First-principles data

Task: estimate the transition-state theory on optB88-vdW//r2SCAN+rVV10 result for the reaction O-[C6H11]* + MoO2Cl2 → O-MoOCl2(O[C6H11])* at a full inhibitor layer of 3-hexyne (bound by hexyne + H* → C6H11*; 2.7 per nm²) on amorphous TiO2 with 4.1×10¹⁴ OH/cm² (in-plane cell area 1.46 nm², pressure of the gas 10 Pa) (remark: not checked against measurements; an unconfirmed saddle; one patch of a glass that a learned potential made; the product can fall back, so it assumes a further step that takes 1 s; with estimated vibrations).
Answer: log10 of the net rate per site in s⁻¹, ignoring competing reactions (250 °C) -7.7, log10 of the net rate per site in s⁻¹, ignoring competing reactions (400 °C) -9.0 and log10 of the net rate per site in s⁻¹, ignoring competing reactions (550 °C) -9.8

Q: What does transition-state theory on r2SCAN+rVV10 give for the reaction [C2H3O2]* + HfCp2Cl2 → Cl* + [C2H3O2]Hf(C5H5)2Cl (HfCp2Cl2 = dichlorobis(cyclopentadienyl)hafnium) at a full inhibitor layer of acetic acid (bound by AcOH + NH2* → C2H3O2* + NH3; 4.3 per nm²) on amorphous Si3N4 with 4.3 NH2 and 4.3 NH per 100 Å² of surface (in-plane cell area 1.16 nm², pressure of the gas 10 Pa) (remark: not checked against measurements; from a constrained structure, not a true saddle; its edge-sharing tetrahedra may be unusually reactive; one patch of a glass that a learned potential made; the slab has a lower form; with estimated vibrations)?
A: The log10 of the net rate per site in s⁻¹, ignoring competing reactions (150 °C) is -22.3, the log10 of the net rate per site in s⁻¹, ignoring competing reactions (250 °C) is -18.5 and the log10 of the net rate per site in s⁻¹, ignoring competing reactions (350 °C) is -15.9.

Q: What does transition-state theory on rev-vdW-DF2//r2SCAN+rVV10 give for the reaction OH* + BuPO3H2 → O2P(OH)Bu* + H2O (BuPO3H2 = butylphosphonic acid) on amorphous Ta2O5 with 4.7×10¹⁴ OH/cm² (in-plane cell area 1.27 nm², pressure of the gas 10 Pa) (remark: this method missed its lab check on sticking probabilities; a higher saddle may lie on the way; a lower path may exist; one patch of a glass that a learned potential made; the slab has a lower form; with estimated vibrations)?
A: The log10 of the net rate per site in s⁻¹, ignoring competing reactions (150 °C) is 2.3, the log10 of the net rate per site in s⁻¹, ignoring competing reactions (250 °C) is 4.2, the log10 of the net rate per site in s⁻¹, ignoring competing reactions (350 °C) is 4.2 and the log10 of the net rate per site in s⁻¹, ignoring competing reactions (450 °C) is 4.2.

Q: What does transition-state theory on r2SCAN+rVV10 give for the reaction C-H* + RuO4 → C-(RuO4·H)* at a full inhibitor layer of (dimethylamino)trimethylsilane (bound by SiMe3(NMe2) + H* → SiC3H9* + C2H7N; 0.7 per nm²) on methylated amorphous SiO2 (a model of SiOCH), with 2.8 Si-CH3 and 1.4 OH per nm² (1.45 nm² cell, gas at 10 Pa) (remark: not checked against measurements; one patch of a glass that a learned potential made; the product can fall back, so it assumes a further step that takes 1 s; the slab may have a lower form; with estimated vibrations)?
A: The log10 of the net rate per site in s⁻¹, ignoring competing reactions (150 °C) is -8.5, the log10 of the net rate per site in s⁻¹, ignoring competing reactions (250 °C) is -6.8 and the log10 of the net rate per site in s⁻¹, ignoring competing reactions (350 °C) is -6.5.

Q: What does transition-state theory on rev-vdW-DF2//r2SCAN+rVV10 give for the reaction Mo(CO)6 → Mo(CO)5* + CO* at a full inhibitor layer of 1,2,4-triazole (bound by triazole → C2H3N3*; 2.7 per nm²), less one molecule per cell, on bare W(110) (1.48 nm² cell, gas at 10 Pa) (remark: not checked against measurements; an unconfirmed saddle; the product can fall back, so it assumes a further step that takes 1 s; with estimated vibrations)?
A: The log10 of the net rate per site in s⁻¹, ignoring competing reactions (150 °C) is -7.6, the log10 of the net rate per site in s⁻¹, ignoring competing reactions (250 °C) is -6.2 and the log10 of the net rate per site in s⁻¹, ignoring competing reactions (350 °C) is -5.2.

Task: estimate the transition-state theory on r2SCAN+rVV10 result for the reaction TiCl4 → TiCl3* + Cl* on clean ruthenium (0001) surface (in-plane cell area 1.01 nm², pressure of the gas 10 Pa) (remark: this method missed its lab check on sticking probabilities; a higher saddle may lie on the way; other bonds change too; the product can fall back, so it assumes a further step that takes 1 s).
Answer: log10 of the net rate per site in s⁻¹, ignoring competing reactions (150 °C) 0.8, log10 of the net rate per site in s⁻¹, ignoring competing reactions (250 °C) 0.8, log10 of the net rate per site in s⁻¹, ignoring competing reactions (350 °C) 0.8 and log10 of the net rate per site in s⁻¹, ignoring competing reactions (450 °C) 0.7

Q: What does transition-state theory on rev-vdW-DF2//r2SCAN+rVV10 give for the reaction Mo(PhEt)2 → Mo(PhEt)* + PhEt* (Mo(PhEt)2 = bis(ethylbenzene)molybdenum) at a full inhibitor layer of butanethiol (bound by BuSH → C4H9S* + ½ H2; 5.6 per nm²), less one molecule per cell, on bare TiN(100) (1.78 nm² cell, gas at 10 Pa) (remark: not checked against measurements; a structure isn't fully relaxed; from a constrained structure, not a true saddle; its electronic state is in doubt; the final products' energy is unknown; the inhibitors move aside, over an unknown barrier; the reference layer relaxed to a lower form; with estimated vibrations)?
A: The log10 of the net rate per site in s⁻¹, ignoring competing reactions (150 °C) is -94.4, the log10 of the net rate per site in s⁻¹, ignoring competing reactions (250 °C) is -76.7 and the log10 of the net rate per site in s⁻¹, ignoring competing reactions (350 °C) is -64.6.

Q: What does transition-state theory on optB88-vdW//r2SCAN+rVV10 give for the reaction MoO2Cl2 → MoOCl2* + O* at a full inhibitor layer of pivalic acid (bound by tBuCOOH → C5H9O* + O* + ½ H2; 2.6 per nm²) on clean molybdenum (110) surface (in-plane cell area 1.54 nm², pressure of the gas 10 Pa) (remark: not checked against measurements; from a constrained structure, not a true saddle; the inhibitors move aside, over an unknown barrier; the rate leaves out the wait in a deeper state, so may be far too fast; the top may be a constrained point on the way into the layer; with estimated vibrations)?
A: The log10 of the net rate per site in s⁻¹, ignoring competing reactions (250 °C) is -0.6, the log10 of the net rate per site in s⁻¹, ignoring competing reactions (400 °C) is -0.6 and the log10 of the net rate per site in s⁻¹, ignoring competing reactions (550 °C) is -1.6.

Task: estimate the transition-state theory on r2SCAN+rVV10 result for the reaction O-H* + HfCp(NMe2)3 → O-Hf(C5H5)(NMe2)2* + HNMe2 (HfCp(NMe2)3 = (cyclopentadienyl)tris(dimethylamido)hafnium) at a full inhibitor layer of benzenethiol (bound by PhSH + OH* → C6H5S* + H2O; 4.2 per nm²), less one molecule per cell, on amorphous HfO2 with 6.7 OH per nm² (1.19 nm² cell, gas at 10 Pa) (remark: not checked against measurements; a surface atom is drawn up, over an unknown barrier; from a constrained structure, not a true saddle; one patch of a glass that a learned potential made; the true top may be higher; with estimated vibrations).
Answer: log10 of the net rate per site in s⁻¹, ignoring competing reactions (150 °C) -7.9, log10 of the net rate per site in s⁻¹, ignoring competing reactions (250 °C) -7.8 and log10 of the net rate per site in s⁻¹, ignoring competing reactions (350 °C) -7.7

Q: What does transition-state theory on r2SCAN+rVV10 give for the reaction Ru(tmm)(CO)3 → Ru(tmm)(CO)2* + CO (Ru(tmm)(CO)3 = tricarbonyl(trimethylenemethane)ruthenium) at a full inhibitor layer of ethanol (bound by EtOH + OH* → C2H5O* + H2O; 5.4 per nm²), less one molecule per cell, on amorphous Al2O3 with 7.2×10¹⁴ OH/cm² (in-plane cell area 1.11 nm², pressure of the gas 10 Pa) (remark: not checked against measurements; a product has no bond to the surface, and might desorb; no saddle was found; one patch of a glass that a learned potential made; the products lie above the transition state; the slab has a lower form; with estimated vibrations)?
A: The log10 of the net rate per site in s⁻¹, ignoring competing reactions (150 °C) is -22.5, the log10 of the net rate per site in s⁻¹, ignoring competing reactions (250 °C) is -18.1 and the log10 of the net rate per site in s⁻¹, ignoring competing reactions (350 °C) is -15.0.

Q: What does transition-state theory on rev-vdW-DF2//r2SCAN+rVV10 give for the reaction [C4H9O3P]H* + Ru(EtCp)2 → [C4H9O3P]Ru(EtCp)* + EtCpH (Ru(EtCp)2 = bis(ethylcyclopentadienyl)ruthenium) at a full inhibitor layer of butylphosphonic acid (bound by BuPO3H2 → PC4H10O3* + ½ H2; 5.4 per nm²), less one molecule per cell, on clean copper (111) surface (in-plane cell area 1.48 nm², pressure of the gas 10 Pa) (remark: not checked against measurements; no saddle was found; the products lie above the transition state; the reference layer relaxed to a lower form; with estimated vibrations)?
A: The log10 of the net rate per site in s⁻¹, ignoring competing reactions (150 °C) is -32.3, the log10 of the net rate per site in s⁻¹, ignoring competing reactions (250 °C) is -25.9 and the log10 of the net rate per site in s⁻¹, ignoring competing reactions (350 °C) is -21.5.

Q: What does transition-state theory on optB88-vdW//r2SCAN+rVV10 give for the reaction Ru(tmm)(CO)3 → Ru(tmm)(CO)2* + CO (Ru(tmm)(CO)3 = tricarbonyl(trimethylenemethane)ruthenium) at a full inhibitor layer of trimethoxy(propyl)silane (bound by Si(nPr)(OMe)3 + H* → SiC5H13O2* + CH4O; 2.3 per nm²) on hydroxylated monoclinic ZrO2(-111), with 4.5 bridging OH per nm² (1.33 nm² cell, gas at 10 Pa) (remark: not checked against measurements; from a constrained structure, not a true saddle; the final products' energy is unknown; with estimated vibrations)?
A: The log10 of the net rate per site in s⁻¹, ignoring competing reactions (150 °C) is -60.0, the log10 of the net rate per site in s⁻¹, ignoring competing reactions (250 °C) is -48.7 and the log10 of the net rate per site in s⁻¹, ignoring competing reactions (350 °C) is -41.0.

Task: estimate the transition-state theory on rev-vdW-DF2//r2SCAN+rVV10 result for the reaction Hf(NMe2)4 → C8H23HfN4* + H* (by C-H scission; Hf(NMe2)4 = tetrakis(dimethylamido)hafnium) at a full inhibitor layer of (dimethylamino)trimethylsilane (bound by SiMe3(NMe2) + H* → SiC3H9* + C2H7N; 2.5 per nm²) on OH-terminated disordered RuO2 layer on Ru(0001) at 3.8 OH/nm², modelling native ruthenium oxide (in-plane cell area 1.57 nm², pressure of the gas 10 Pa) (remark: not checked against measurements; its electronic state is in doubt; one patch of a glass that a learned potential made; the product can fall back, so it assumes a further step that takes 1 s; with estimated vibrations).
Answer: log10 of the net rate per site in s⁻¹, ignoring competing reactions (150 °C) -24.2, log10 of the net rate per site in s⁻¹, ignoring competing reactions (250 °C) -23.1 and log10 of the net rate per site in s⁻¹, ignoring competing reactions (350 °C) -22.3

Task: estimate the transition-state theory on rev-vdW-DF2//r2SCAN+rVV10 result for the reaction O-H* + MoOCl4 → O-MoOCl3* + HCl on amorphous Si2N2O with 1.7 NH2, 3.4 OH and 3.4 NH per nm² (1.18 nm² cell, gas at 10 Pa) (remark: this method missed its lab check on sticking probabilities; its edge-sharing tetrahedra may be unusually reactive; one patch of a glass that a learned potential made; the adsorbed by-product has given its proton to another atom; the slab has a lower form).
Answer: log10 of the net rate per site in s⁻¹, ignoring competing reactions (150 °C) 4.2, log10 of the net rate per site in s⁻¹, ignoring competing reactions (250 °C) 3.9, log10 of the net rate per site in s⁻¹, ignoring competing reactions (350 °C) 3.2 and log10 of the net rate per site in s⁻¹, ignoring competing reactions (450 °C) 2.6